Simulation summary

Q: What does r2SCAN+rVV10 give for the reaction Hf-O + HBr → Hf-Br + H-O of one molecule with one Hf-O bond in amorphous Hf2Si2O5N2 (at one 2.09 Å bond picked as typical, with the attacked Hf bonded to 5 O and 2 N, and the leaving O to 3 Hf at angles of 99° and 132° to the bond, in the product) (remark: a learned potential made the glass; other bonds change too; the molecule splits at another bond first; the attacked bond doesn't fully break)?
A: The q_Bader(attacked Hf) is 2.52 e, the net Bader charge on the departing O is -1.37 e, the net Bader charge on the reacting molecule's Br is -0.56 e and the Bader charge q(H) of the transferred atom is 0.63 e.

Q: What does r2SCAN+rVV10 give for the reaction Hf-O + HBr → Hf-Br + H-O of one molecule with one Hf-O bond in glassy HfAl₂O₅ (at one 2.11 Å bond picked for a low transition state, with the attacked Hf bonded to 7 O, and the leaving O to 3 Hf and 1 Al at angles of 93°, 105° and 150° to the bond, before the molecule comes) (remark: a learned potential made the glass)?
A: The q_Bader(attacked Hf) is 2.62 e and the net Bader charge on the departing O is -1.36 e.